Simulation summary

Formula; Symmetry; Method; Computed bandgap [eV]
Sn₂SiGeO₈; #71; GGA-PBEsol; 1.07